Simulation summary

compound & system & functional & remark & result \\
\hline
a free-standing (011) film of 4 cation layers cut from polar orthorhombic (Pca21) ZrO2 & polar axis c, with 1 × (F⁻ added on the positive face and O replaced by F on the negative face) per 38 Å² cell & PBEsol on r²SCAN+rVV10 geometries & not checked against measurements; rough, as the bare film leaves this phase & energy change from the bare film (per pair of charges put on the faces, taking up HF and giving off H2O, negative if favorable) -1.513 eV \\
freestanding Hf0.5Zr0.5O2 membrane with (112) faces and 8 cation layers, derived from the tetragonal P42/nmc polymorph & indexed on a 3.6 × 3.6 × 5.2 Å cell, Hf and Zr in alternate planes, with 1 × (3 O replaced by 2 N) on each face per 37 Å² cell & PBEsol on r²SCAN+rVV10 geometries & not checked against measurements; it may have no barrier to the lower form; rough, as the bare film leaves this phase; only metastable & energy change from the bare film (per 3 O replaced by 2 N, taking up NH3 and giving off H2O, negative if favorable) 4.355 eV \\
free-standing (001) slab of polar orthorhombic (Pca21) HfO2 with 6 cation layers & polar axis ∥ c, 1 (O → 2 Cl)/26 Å² on each face, +/− faces defined by as-cut P & PBEsol on r²SCAN+rVV10 geometries & not checked against measurements; the film left that phase as it relaxed, and what it became depends on the search; rough, as the bare film leaves this phase & energy change from the bare film (per O replaced by 2 Cl, taking up HCl and giving off H2O, negative if favorable) -0.684 eV \\